Computed values

Calculations on the (10-10) face of BaZnMnF6 (P312, trigonal) (2 F termination above Zn, from the bulk band edges) with r2SCAN+U yield an ionization potential (IP) of 6.1 eV.
With r2SCAN, we obtain for the (11-1) face of YWN3 (C2/c, monoclinic) (W termination above YN, from the bulk band edges) an ionization potential (IP) of 3.6 eV.